H_i point defect near the interface of a-HfO2 on a-SiO2, on the a-HfO2 side, 0.1 Å from interface 1, bonds: 1 O at charge +1, 1 Si at charge -1 by HSE (remark: one site in one model; shallow levels aren't counted; includes a wider rearrangement of the stack) => stable charge state at the a-HfO2 VBM 1 e, stable charge state at the CBM of amorphous HfO2 -1 e
O_i point defect near the interface of a-HfO2 on a-Al2O3, on the a-Al2O3 side, 5.1 Å from interface 2, bonds: 2 O at charge +2, 3 Al at charge -2 by HSE (remark: one site in one model; shallow levels aren't counted; includes a wider rearrangement of the stack; the defect moves or rebonds away from this site; its depth differs with its charge) => stable charge state at the a-HfO2 VBM 2 e, stable charge state at the CBM of amorphous HfO2 -2 e